Calculated properties

With HSE06 on r²SCAN geometries, we obtain for an In atom (with a share of the trapped electrons; neighbours O at 2.14, 2.22 and 2.39 Å; nearest metal Ga at 3.22 Å; 4.11 Å from the defect) at interstitial H (charge -1; as a hydroxyl; nearest metals Ga at 2.3 Å, Ga at 2.5 Å, In at 2.7 Å, In at 2.9 Å and Ga at 2.9 Å) in amorphous InGaZnO4 (cooled at 3 K/ps) (remark: such values missed their lab check, which had only other elements; a learned potential made the glass; it may ionize in a larger cell; metals trap two of the electrons, and in HSE06 such forms are almost never as stable as charge +1; includes a lasting rearrangement of the glass; the sign means little, as η is near 1) a quadrupole coupling C_Q of ¹¹⁵In of 263 MHz and a field-gradient asymmetry η of 0.96.